crystal & space group & system & functional & remark & result \\
\hline
monoclinic HfO2 & P21/c & interstitial Li paired with Hf-site Sn, charge +1, atom: O with 1 Li at 2.02 Å, 1 Sn at 2.15 Å and 3 Hf at 2.25 to 2.37 Å, 2.0 Å from the defect & HSE06 ΔSCF on r²SCAN geometries & such values missed their lab check & O 1s binding energy shift with respect to the corresponding site in the pristine bulk 0.39 eV; O 1s core-level binding energy shift relative to the average over O sites in the perfect crystal 0.65 eV \\
sapphire (Al2O3) & - & O interstitial paired with Al-site La, charge -2, atom: O with 4 Al at 1.86 to 1.90 Å and 4 O at 2.19 to 2.40 Å, part of the defect & HSE06 ΔSCF on r²SCAN geometries & such values missed their lab check & ΔEB(O 1s) relative to the perfect crystal -2.08 eV \\
Al2O3 on As-terminated In0.5Ga0.5As(001) & - & added O atom (bonded to 1 H at 0.97 Å, 1 Al at 1.83 Å and 1 As at 2.00 Å; 0.2 Å into the In0.5Ga0.5As from the interface) at an As dangling bond (backed by one Al, one Ga and one In) with added OH (charge 0; 0.6 Å into the In0.5Ga0.5As from the interface) in a stack & HSE06 ΔSCF & atoms' shifts narrowly missed their lab check; one small model of the interface; the alloy is an ordered stand-in; includes this model's interface dipole & ΔEB(O 1s) referenced to the average line position inside the a-Al2O3 layer without the defect 0.23 eV \\
amorphous oxide with a metal composition of In:Ga:Zn = 2:1:3 & - & O atom (of a hydroxyl; neighbours In at 2.16 Å (which has 6 O), Zn at 2.21 Å (5 O), In at 2.27 Å (6 O); H at 0.993 Å; 0.99 Å from the defect) at interstitial H (charge -1; as a hydroxyl; nearest metals Zn at 2.4 Å, Ga at 2.4 Å, In at 2.6 Å, In at 2.8 Å and Zn at 3.0 Å) & r²SCAN ΔSCF & a learned potential made the glass; metals trap two of the electrons, and in HSE06 such forms are almost never as stable as charge +1; without the cell's charged background, about 0.2 eV higher per unit of positive charge & O 1s chemical shift in binding energy, referenced to the average of all O sites in the defect-free film 0.99 eV \\
β-Ga2O3 & C2/m & Pb on Ga's site, charge -1, on the Ga site with 6 O at 1.94 to 2.07 Å, atom: O with 2 Ga at 1.79 Å and 1 Pb at 2.28 Å, 2.3 Å from the defect & HSE06 ΔSCF on r²SCAN geometries & such values missed their lab check & O 1s binding energy shift with respect to the corresponding site in the pristine bulk -1.31 eV; O 1s core-level binding energy shift relative to the average over O sites in the perfect crystal -1.18 eV \\
amorphous oxide with a metal composition of In:Ga:Zn = 1:1:2 & - & O atom (neighbours Zn at 1.97 Å (which has 4 O), Zn at 2.03 Å (4 O), In at 2.08 Å (5 O), In at 2.15 Å (5 O)), pristine, quenched model 8 & HSE06 ΔSCF on r²SCAN geometries & not checked against measurements; a learned potential made the glass & O 1s chemical shift in binding energy, referenced to the average of all O sites in the defect-free film 0.00 eV \\
amorphous In-Ga-Zn oxide (In:Ga:Zn = 10:1:1) & - & O atom (neighbours Ga at 1.91 Å (which has 4 O), In at 2.11 Å (5 O), In at 2.26 Å (6 O), In at 2.30 Å (6 O)), defect-free, quenched sample 6 & r²SCAN ΔSCF & not checked against measurements; a learned potential made the glass & O 1s chemical shift in binding energy, referenced to the average of all O sites in the defect-free film 0.45 eV \\
amorphous In2O3 & - & O atom (neighbours In at 2.05 Å (which has 4 O), In at 2.14 Å (4 O), In at 2.24 Å (6 O), In at 2.51 Å (6 O); 1.92 Å from the defect) at an O vacancy with one H 3.8 Å away (charge -1; as H on metal; the missing O was bonded to 3 In; the metals nearest to the vacant site are In at 1.8 Å, In at 1.9 Å, In at 2.2 Å, In at 3.5 Å and In at 3.5 Å) & r²SCAN ΔSCF & not checked against measurements; a learned potential made the glass; it may ionize in a larger cell; metals trap two of the electrons, and in HSE06 such forms are almost never as stable as charge +1; without the cell's charged background, about 0.2 eV higher per unit of positive charge & O 1s chemical shift in binding energy, referenced to the average of all O sites in the defect-free film -0.29 eV \\